Simulation summary

Formula, System, Method, Remark, Result
amorphous oxide with a metal composition of In:Ga:Zn = 1:2:1, "O atom (neighbours Ga at 1.82 Å (which has 4 O), Ga at 1.89 Å (5 O), In at 2.09 Å (5 O); 2.66 Å from the defect) at an O vacancy (charge 0; the missing O was bonded to 1 In, 2 Ga and 1 Zn; nearest metals Ga at 1.6 Å, In at 1.7 Å, Ga at 2.5 Å, Zn at 2.6 Å and In at 3.8 Å)", LAK with a full core hole on r2SCAN geometries, such values missed their lab check; a learned potential made the glass, shift in the O K-edge absorption threshold with respect to the same atom without the defect -0.11 eV; O K-edge absorption centroid shift relative to the same atom without the defect -0.13 eV
amorphous In-Ga-Zn oxide (In:Ga:Zn = 1:1:2), hydroxyl's O at interstitial H (charge +1), r2SCAN with half a core hole, such values missed their lab check; a learned potential made the glass; some sites include a lasting rearrangement of the glass, "ΔE_onset at the O K absorption edge (same atom, with defect minus without), mean over the 3 sites with 1 Ga + 1 Zn coordination 2.13 eV; ΔE_onset at the O K absorption edge (same atom, with defect minus without), mean over the 4 sites with 2 In + 1 Zn coordination 2.17 eV; ΔE_onset at the O K absorption edge (same atom, with defect minus without), mean over the 3 sites with 1 In + 2 Zn coordination 2.24 eV; O K-edge absorption centroid shift relative to the same atom without the defect, averaged over 16 sites 1.38 eV; change in centroid energy of an atom's O K-edge absorption on introducing the defect, lowest of 16 sites 0.86 eV; shift in the center of gravity of the O K-edge absorption spectrum relative to the same atom in the defect-free structure, highest value among 16 sites 1.77 eV"
InGaZnO4 in the amorphous state, "O atom (neighbours Ga at 1.87 Å (which has 4 O), Ga at 1.92 Å (4 O), In at 2.11 Å (5 O); 2.56 Å from the defect) at an O vacancy (charge +2; the missing O was bonded to 2 In and 2 Ga; nearest metals Ga at 2.2 Å, In at 2.3 Å, Ga at 2.3 Å, In at 2.7 Å and Zn at 3.0 Å)", LAK with a full core hole on r2SCAN geometries, such values missed their lab check; a learned potential made the glass; includes a lasting rearrangement of the glass, shift in the O K-edge absorption threshold with respect to the same atom without the defect -0.25 eV; O K-edge absorption centroid shift relative to the same atom without the defect -0.08 eV
amorphous oxide with a metal composition of In:Ga:Zn = 1:3:6, "O atom (of a hydroxyl; neighbours Ga at 1.85 Å (which has 5 O), Ga at 2.04 Å (5 O); H at 0.982 Å; 0.98 Å from the defect) at interstitial H (charge +1; as a hydroxyl; nearest metals Zn at 2.4 Å, Ga at 2.4 Å, Ga at 2.5 Å, Ga at 2.5 Å and Zn at 2.6 Å)", r2SCAN with half a core hole, such values missed their lab check; a learned potential made the glass; includes a lasting rearrangement of the glass, shift in the O K-edge absorption threshold with respect to the same atom without the defect 2.55 eV; O K-edge absorption centroid shift relative to the same atom without the defect 1.41 eV
amorphous In2O3, "O atom (of a hydroxyl; neighbours In at 2.16 Å (which has 5 O), In at 2.33 Å (5 O), In at 2.34 Å (6 O); H at 0.967 Å; 0.97 Å from the defect) at interstitial H (charge +1; as a hydroxyl; nearest metals In at 2.7 Å, In at 2.7 Å, In at 2.7 Å, In at 2.8 Å and In at 2.9 Å)", r2SCAN with a full core hole, such values missed their lab check; a learned potential made the glass, shift in the O K-edge absorption threshold with respect to the same atom without the defect 2.52 eV; O K-edge absorption centroid shift relative to the same atom without the defect 0.91 eV
amorphous In-Ga-Zn oxide (In:Ga:Zn = 5:1:3), "O atom (neighbours In at 2.04 Å (which has 5 O), In at 2.04 Å (5 O), In at 2.13 Å (6 O); 2.35 Å from the defect) at an O vacancy (charge +2; the missing O was bonded to 3 In and 1 Zn; nearest metals In at 2.3 Å, In at 2.7 Å, Zn at 2.7 Å, In at 2.8 Å and In at 3.4 Å)", r2SCAN with a full core hole, such values missed their lab check; a learned potential made the glass; includes a lasting rearrangement of the glass, shift in the O K-edge absorption threshold with respect to the same atom without the defect -0.38 eV; O K-edge absorption centroid shift relative to the same atom without the defect 0.34 eV
amorphous oxide with a metal composition of In:Ga:Zn = 3:1:1, "O atom (neighbours Ga at 1.89 Å (which has 4 O), Zn at 1.97 Å (3 O), Zn at 2.09 Å (5 O), In at 2.16 Å (5 O); 2.58 Å from the defect) at an O vacancy (charge +2; the missing O was bonded to 2 In and 2 Zn; nearest metals In at 2.2 Å, In at 2.3 Å, Zn at 2.4 Å, Zn at 2.8 Å and Zn at 3.0 Å)", r2SCAN with half a core hole, such values missed their lab check; a learned potential made the glass, shift in the O K-edge absorption threshold with respect to the same atom without the defect -0.19 eV; O K-edge absorption centroid shift relative to the same atom without the defect -0.14 eV
"indium gallium oxide (amorphous, 1 In per 1 Ga)", "O atom (of a hydroxyl; neighbours In at 2.17 Å (which has 5 O), In at 2.34 Å (6 O), In at 2.59 Å (7 O); H at 0.980 Å; 0.98 Å from the defect) at interstitial H (charge +1; as a hydroxyl; nearest metals In at 2.7 Å, In at 2.7 Å, In at 2.9 Å, Ga at 2.9 Å and In at 3.0 Å)", r2SCAN with half a core hole, such values missed their lab check; a learned potential made the glass, shift in the O K-edge absorption threshold with respect to the same atom without the defect 2.23 eV; O K-edge absorption centroid shift relative to the same atom without the defect 1.33 eV
"indium zinc oxide (amorphous, 1 In per 3 Zn)", "O atom (neighbours Zn at 1.93 Å (which has 4 O), Zn at 1.98 Å (4 O), Zn at 2.05 Å (4 O), In at 2.22 Å (6 O); 2.14 Å from the defect) at an O vacancy (charge +2; the missing O was bonded to 3 In and 1 Zn; nearest metals Zn at 1.7 Å, In at 2.6 Å, In at 2.7 Å, In at 2.8 Å and Zn at 3.2 Å)", r2SCAN with half a core hole, such values missed their lab check; a learned potential made the glass; includes a lasting rearrangement of the glass, shift in the O K-edge absorption threshold with respect to the same atom without the defect -0.25 eV; O K-edge absorption centroid shift relative to the same atom without the defect 0.22 eV
amorphous In-Ga-Zn oxide (In:Ga:Zn = 10:1:1), "O atom (neighbours In at 2.06 Å (which has 4 O), In at 2.20 Å (6 O), In at 2.20 Å (6 O), In at 2.42 Å (5 O); 2.83 Å from the defect) at an O vacancy (charge 0; the missing O was bonded to 2 In and 1 Ga; nearest metals Ga at 1.8 Å, In at 2.1 Å, In at 2.6 Å, In at 3.1 Å and In at 3.2 Å)", r2SCAN with a full core hole, such values missed their lab check; a learned potential made the glass; it may ionize in a larger cell, shift in the O K-edge absorption threshold with respect to the same atom without the defect -0.57 eV; O K-edge absorption centroid shift relative to the same atom without the defect 0.06 eV